Simulation summary

| Compound | Space group | Theory | Remark | Result |
|---|---|---|---|---|
| B2Co9Si4 | I-42m | r2SCAN | - | maximum local magnetic moment 0.85 Bohr magnetons; saturation magnetisation μ_0M_s 0.50 T; Fermi-level spin polarization magnitude 17 %; min(E_non-FM) − E_FM 44 meV per magnetic atom |
| CsHgS3Tm | Cmcm | r2SCAN+rVV10 | - | mean atomic volume 27.5 Å³/atom |
| CrFeO6Te | P4_2nm | r2SCAN+U | - | thermal-conductivity-weighted median phonon mean free path Λ_50 at 300 K (Boltzmann transport, r2SCAN with Hubbard U) 102.1 nm; 4-phonon to total scattering rate ratio τ_4ph⁻¹/τ_tot⁻¹ for heat-carrying modes (phonon BTE, r2SCAN+U, 300 K) 2.9 % |
| Dy3GaO6 | Cmc2_1 | r2SCAN | - | volumetric mass density 8.21 g/cm^3; energy relative to competing phases -2 meV per atom |
| N2Pb3Sr7 | Cmmm | r2SCAN | - | net magnetization 0.00 μB/atom |
| Mg2N3P | Cmc2_1 | Boltzmann equation in r2SCAN | - | Wigner coherence term as a fraction of the total lattice thermal conductivity at 300 K (r2SCAN, Boltzmann transport) 1.46 %; ratio of maximum to minimum directional lattice thermal conductivity at 300 K from the Boltzmann transport equation with the r2SCAN functional 1.40; lattice thermal conductivity along the least conductive direction at 300 K (BTE, r2SCAN) 22.60 W/m·K; average phonon broadening relative to mode frequency at 300 K from the BTE with the r2SCAN functional 0.92 %; r2SCAN direction-averaged lattice thermal conductivity κ_L at 300 K 27.63 W/m·K |
| AlCNSi | P3m1 | AMSET without the carriers' screening of phonons (r2SCAN's bands fitted to HSE06's, with spin-orbit coupling) | - | POP share of the total hole scattering rate at 900 K (pure crystal) 85 %; AMSET p-type PF_best/PF_worst at 900 K and the optimal doping for the best axis 8.4; maximum p-type power factor along the best axis at 900 K from AMSET 23.5 μW/(cm K²); p-type conductivity at p = 10¹⁹ cm⁻³ and 900 K (AMSET) 11 S/cm; AMSET-calculated mobility at 900 K for a hole concentration of 10¹⁹ cm⁻³ 7 cm2/V·s |
| CoCuFe2 | I4/mmm | r2SCAN | - | ΔH_f 0.02 eV per atom |
| orthorhombic GeSr2 | - | r2SCAN+rVV10 | - | ΔH_f -0.67 eV per atom |
| KLi2P | Pmmn | r2SCAN+rVV10 | - | mean atomic volume 21.4 Å³/atom |
| Al2COTi4 | P-3m1 | Boltzmann equation in r2SCAN | without scattering by electrons; metallic, and in good metals electrons carry most of the heat; the lattice part leaves out scattering by electrons, so may be too high | ratio of maximum to minimum directional lattice thermal conductivity at 300 K from the Boltzmann transport equation with the r2SCAN functional 2.31; lattice thermal conductivity along the least conductive direction at 300 K (BTE, r2SCAN) 12.29 W/m·K; average κ_L at 300 K (BTE, r2SCAN) 23.04 W/m·K; r2SCAN orientationally averaged lattice thermal conductivity κ_lat for 20 nm grains at 300 K 8.57 W/m·K |
| IrNiO6Sb | P4_2nm | r2SCAN+U | - | maximum local magnetic moment 1.67 Bohr magnetons; saturation magnetisation μ_0M_s 0.00 T; min(E_non-FM) − E_FM -55 meV per magnetic atom |